{"compound": "otherwise H-passivated Si(001)-(2×1) surface", "system": "band of the antisymmetric Si-H stretch of SiH2 bonded to Cl and Ge (one mode per cell) at the reacting site after the step SiH2Cl2(g) → SiH2Cl* + Cl* (at the two atoms of one dimer (bare Si and bare Ge)), in-plane cell area of 2.4 nm²", "method": "r²SCAN+rVV10", "remark": "not checked against measurements; this method's intensities are noisy on Si and Ge, and weak ones by twofold or more; the product may have lower forms", "IR intensity per cell with the field normal to the surface [km/mol]": 0.0}
{"compound": "OH-terminated α-cristobalite SiO2(101) with 4.9 single Si-OH groups per nm²", "system": "band of the Mo-O stretch of OH bonded to Mo (mixed with the motion of the slab's own bonds; one mode per cell) at the reacting site after the step O-MoCl4* + H2O → O-MoCl3(OH)* + HCl (earlier: MoCl5 binds at O-H and loses Cl as HCl), in-plane cell area of 1.6 nm²", "method": "DFT-PBEsol", "remark": "not checked against measurements; the product may have lower forms; less sure, as it couples to atoms that were held", "IR intensity per cell with the field normal to the surface [km/mol]": 19}